Computed values

Calculations on substitutional N at the Si site 4.4 Å below the Co/Si-terminated CoSi(100) surface with RPBE on rescaled rev-vdW-DF2 geometries (remark: the same calculation in rev-vdW-DF2 missed its lab check on pure metals; the clean slab may be magnetic) yield a ΔE_sub (N from NH₃(g) − 3/2 H₂(g), Si to Si(s)) of 4.73 eV.